DFT results

r²SCAN+rVV10 run on NaLi2I2Br [Cmc21] finished: V/N = 32.6 A^3/atom
r2SCAN meta-GGA run on Ag6In2Sn [No. 2], 119Sn Mössbauer spectrum finished: Sn isomer shift relative to CaSnO3 or SnO2 = 2.30 mm/s, nuclear quadrupole splitting of Sn = -0.44 mm/s, zz component of the Sn electric-field-gradient tensor in its principal axis system = 5.26 ×10²¹ V/m², EFG asymmetry parameter η at the Sn site = 0.32